Calculated properties

According to linear response in r2SCAN, Sc2V2C3 (#12) has an EPC constant λ calculated with r2SCAN of 0.35.

According to linear response in r2SCAN, Ru3Pt (#187) has an EPC constant λ calculated with r2SCAN of 0.41.

According to linear response in r2SCAN, Ti2N2F (#139) has an EPC constant λ calculated with r2SCAN of 0.61.